{"formula": "orthorhombic NiWSi", "sg": "No. 62", "xc": "DFT-r2SCAN", "W 5d contribution to N(E_F) in states per eV per W atom": 0.55, "Ni 3d contribution to N(E_F) in states per eV per Ni atom": 0.27, "Si 3p contribution to N(E_F) in states per eV per Si atom": 0.057}
{"formula": "tetragonal Pd3Ca2Sb4", "sg": "No. 139", "xc": "DFT-r2SCAN", "Ca 3d contribution to N(E_F) in states per eV per Ca atom": 0.28, "Pd 4d contribution to N(E_F) in states per eV per Pd atom": 0.26, "Sb 5s contribution to N(E_F) in states per eV per Sb atom": 0.036, "Sb 5p contribution to N(E_F) in states per eV per Sb atom": 0.46}
{"formula": "Ca2RuPdSn4", "sg": "Amm2", "xc": "DFT-r2SCAN", "Ca 3d contribution to N(E_F) in states per eV per Ca atom": 0.26, "Ru 4d contribution to N(E_F) in states per eV per Ru atom": 0.82, "Pd 4d contribution to N(E_F) in states per eV per Pd atom": 0.15, "Sn 5s contribution to N(E_F) in states per eV per Sn atom": 0.053, "Sn 5p contribution to N(E_F) in states per eV per Sn atom": 0.30}
{"formula": "CaRh2Zn3", "sg": "P6/mmm", "xc": "DFT-r2SCAN", "Ca 3d contribution to N(E_F) in states per eV per Ca atom": 0.19, "Rh 4d contribution to N(E_F) in states per eV per Rh atom": 0.55, "Zn 3d contribution to N(E_F) in states per eV per Zn atom": 0.010}
{"formula": "Cu5InSi", "sg": "P4/mmm", "xc": "DFT-r2SCAN", "Cu 3d contribution to N(E_F) in states per eV per Cu atom": 0.11, "In 5s contribution to N(E_F) in states per eV per In atom": 0.087, "In 5p contribution to N(E_F) in states per eV per In atom": 0.54, "Si 3p contribution to N(E_F) in states per eV per Si atom": 0.48}
{"formula": "tetragonal Ru4MnTi5", "sg": "No. 123", "xc": "DFT-r2SCAN", "Ti 3d contribution to N(E_F) in states per eV per Ti atom": 0.25, "Mn 3d contribution to N(E_F) in states per eV per Mn atom": 0.82, "Ru 4d contribution to N(E_F) in states per eV per Ru atom": 0.14}
{"formula": "3R-Ta2CS2", "xc": "r2SCAN+rVV10", "Ta 5d contribution to N(E_F) in states per eV per Ta atom": 0.37, "C 2p contribution to N(E_F) in states per eV per C atom": 0.12, "S 3p contribution to N(E_F) in states per eV per S atom": 0.23}
{"formula": "orthorhombic Zn2RhLa", "sg": "No. 63", "xc": "DFT-r2SCAN", "La 5d contribution to N(E_F) in states per eV per La atom": 0.66, "La 4f contribution to N(E_F) in states per eV per La atom": 0.11, "Rh 4d contribution to N(E_F) in states per eV per Rh atom": 0.34, "Zn 3d contribution to N(E_F) in states per eV per Zn atom": 0.008}